formula & space group & case & theory & remark & vacuum work function [eV] \\
\hline
Ru$_3$Ir(10$\bar{1}$0) slab & No. 194 & 9.3 Å film & HSE06 hybrid DFT & - & 5.07 \\
BaMg$_3$(1 1 0) slab & No. 225 & 16.5 Å film & GGA-PBEsol & - & 2.71 \\
Zr2Co2Sn & P4/mbm & (100) surface, 10.6 Å film & DFT-LDA & - & 3.76 \\
Ca$_5$Ag$_4$Zn & - & film with its surfaces parallel to the (101) planes, about 7 Å thick ({510} on the underlying cubic axes), with Au for the outermost Ag & rev-vdW-DF2 & - & 3.44 \\
Ti$_6$Al$_2$O(10$\bar{1}$0) slab & No. 164 & 9.9 Å film & DFT-LDA & - & 4.25 \\
Y2IrSi2 & P4/mbm & (100) surface, 12.9 Å film & r2SCAN meta-GGA & - & 3.35 \\
RhNi & I41/amd & (100) surface, 3.6 Å film & r2SCAN meta-GGA & doubtful & 4.81 \\
La$_3$Cu$_2$Zn$_7$(1 0 0) slab & No. 12 & 4.4 Å film & HSE06 hybrid DFT & - & 3.12 \\
Y5InAl4 & P4/mmm & (110) surface, 7.6 Å film & r2SCAN meta-GGA & - & 3.69 \\
Ca$_4$Ag$_2$Ga(0001) slab & No. 166 & 8.3 Å film & HISS & - & 2.77 \\
Hf$_5$MoN$_6$(10$\bar{1}$0) slab & No. 189 & 13.8 Å film & HLE17 & - & 4.15 \\
LaScPd$_2$Ga$_2$(10$\bar{1}$0) slab & No. 164 & 11.5 Å film & HSE03+SOC & - & 4.29 \\
Ti$_2$AlO$_5$(0 0 1) slab & No. 63 & 4.8 Å film & BLYP+U & - & 3.35 \\
CaRuCuSi$_2$ & - & film with its surfaces parallel to the (100) planes, about 8 Å thick, with Mg for the outermost Ca & DFT-LDA & - & 4.65 \\
FeCo5Al4 & P4/mmm & (110) surface, 8.0 Å film & GGA-PBEsol & - & 4.96 \\
Nb2PtGa3 & P63/mmc & (10-10) surface, 13.4 Å film & GGA-PBEsol & - & 4.15 \\
ZrCoC(10$\bar{1}$0) slab & No. 189 & 5.1 Å film & r2SCAN meta-GGA & - & 3.34 \\
Nb$_5$In(1 1 0) slab & No. 123 & 7.2 Å film & GGA-PBEsol & - & 4.65 \\
Fe$_4$CoPdNi$_2$(1 0 0) slab & No. 107 & 7.2 Å film & r2SCAN meta-GGA & - & 4.58 \\
RhNiCu2 & I-4m2 & (100) surface, 3.6 Å film & GGA-PBEsol & - & 5.00 \\
Pu$_2$Pt(0 1 0) slab & No. 62 & 8.2 Å film & optPBE-vdW & - & 3.08 \\
TaPt5 & C2/m & (100) surface, 12.6 Å film & GGA-PBEsol & - & 5.25 \\
YScPd$_4$Sn$_2$(11$\bar{2}$0) slab & No. 166 & 11.6 Å film & GGA-PBEsol & - & 3.77 \\
Pt$_7$Au$_2$(0001) slab & No. 162 & 6.9 Å film & TM & - & 5.78 \\